Within SOGGA, the hexagonal Ta4AuSiC2(11-20) surface (P-6m2) (4.8-Å-thick slab) is found to have a computed VBM–CBM gap of 0.00 eV.
Within LDA, a neutral H interstitial defect in monoclinic PbAl2TiO6 (C2/c) (periodic cell with 40 atoms) is found to have a net spin magnetic moment per cell of 1 μ_B and a maximum atom-resolved spin moment of 0.231 μ_B.
A Sn-for-In substitution (site 1 of 4) in tetragonal CaY2In9 (P4/mmm) (1 out of 18) was studied in r2SCAN, where its density of states N(E) averaged over approximately EF ± 0.4 eV equals 0.442 states/eV per atom.
tetragonal CaLa2CBi (P4/mmm) was studied in HSE06, where its density of states N(E) averaged over approximately EF ± 0.4 eV equals 0.390 states/eV per atom, its Hill shear modulus equals 43.52 GPa, its Young's modulus E in the Hill approximation equals 105.4 GPa, its elastic stiffness coefficient c11 equals 136.1 GPa, its elastic stiffness coefficient c12 equals 22.29 GPa and its elastic stiffness coefficient c13 equals 30.02 GPa.